[DFT (r2SCAN)] AsCu3S4 in #215: modulus of rigidity (G) = 7 GPa, Young's modulus E = 19 GPa; vs experimental value: AsCu3S4 (phase not stated): shear modulus = 47.5 GPa (298 K, ultrasound), Young's modulus = 132 GPa (298 K)